DFT results

Within r2SCAN, a-Co–Ta–P (68 at.% Co, 18 at.% Ta and 14 at.% P) (remark: a learned potential made the glass) is found to have a density (d) of 10.64 g/cm3, an average coordination number of 12.2, an average bond length d_avg of 2.568 Å and an E_form of -0.128 eV atom⁻¹.
Within r2SCAN+rVV10, amorphous In69Sn20Ga11 oxide (remark: a learned potential made the glass) is found to have a density (d) of 6.724 g/cm3, a modulus of elasticity of 114 GPa, a mean cation coordination number of 5.62, an average bond length d_avg of 2.114 Å and an E_form of -1.80 eV atom⁻¹.
amorphous Sn53Zn30In17 oxide was studied in r2SCAN+rVV10 (remark: a learned potential made the glass), where its density (d) equals 6.448 g/cm3, its modulus of elasticity equals 111 GPa, its mean cation coordination number equals 5.39, its average bond length d_avg equals 2.064 Å and its E_form equals -1.72 eV atom⁻¹.
glassy Ta0.59Hf0.41Ox was studied in r2SCAN+rVV10 (remark: a learned potential made the glass), where its density (d) equals 8.137 g/cm3, its modulus of elasticity equals 113 GPa, its mean cation coordination number equals 5.94, its average bond length d_avg equals 2.025 Å and its E_form equals -3.28 eV atom⁻¹.
glassy Hf0.55Al0.33Si0.12Ox was studied in r2SCAN+rVV10 (remark: a learned potential made the glass), where its density (d) equals 6.790 g/cm3, its modulus of elasticity equals 133 GPa, its mean cation coordination number equals 5.41, its average bond length d_avg equals 1.976 Å and its E_form equals -3.45 eV atom⁻¹.
glassy Ge–S (35 at.% Ge and 65 at.% S) was studied in r2SCAN+rVV10 (remark: a learned potential made the glass), where its density (d) equals 2.768 g/cm3, its modulus of elasticity equals 18.6 GPa, its average coordination number equals 2.67, its average bond length d_avg equals 2.239 Å and its E_form equals -0.278 eV atom⁻¹.
glassy Sn0.4In0.28Al0.25Ga0.07Ox was studied in r2SCAN+rVV10 (remark: a learned potential made the glass), where its density (d) equals 5.965 g/cm3, its modulus of elasticity equals 135 GPa, its mean cation coordination number equals 5.52, its average bond length d_avg equals 2.037 Å and its E_form equals -2.12 eV atom⁻¹.
Within r2SCAN+rVV10, glassy Ge–Si–Se (17 at.% Ge, 50 at.% Si and 33 at.% Se) (remark: a learned potential made the glass) is found to have a density (d) of 3.560 g/cm3, a modulus of elasticity of 54.7 GPa, an average coordination number of 3.35, an average bond length d_avg of 2.373 Å and an E_form of -0.0491 eV atom⁻¹.
amorphous Fe40Ni39B21 was studied in r2SCAN (remark: a learned potential made the glass), where its density (d) equals 7.827 g/cm3, its average coordination number equals 12.1, its average bond length d_avg equals 2.424 Å and its E_form equals -0.0310 eV atom⁻¹.
glassy In0.68Sn0.26W0.06Ox was studied in r2SCAN+rVV10 (remark: a learned potential made the glass), where its density (d) equals 6.847 g/cm3, its modulus of elasticity equals 108 GPa, its mean cation coordination number equals 5.72, its average bond length d_avg equals 2.120 Å and its E_form equals -1.81 eV atom⁻¹.
glassy Y-Zr-Al-Hf-O-N (cation ratio Y:Zr:Al:Hf = 48:23:16:13, N/(N+O) = 0.35) was studied in r2SCAN+rVV10 (remark: a learned potential made the glass), where its density (d) equals 5.544 g/cm3, its modulus of elasticity equals 127 GPa, its mean cation coordination number equals 5.62, its average bond length d_avg equals 2.198 Å and its E_form equals -2.93 eV atom⁻¹.
glassy Al0.38Sn0.35In0.27Ox was studied in r2SCAN+rVV10 (remark: a learned potential made the glass), where its density (d) equals 5.610 g/cm3, its modulus of elasticity equals 128 GPa, its mean cation coordination number equals 5.34, its average bond length d_avg equals 2.009 Å and its E_form equals -2.27 eV atom⁻¹.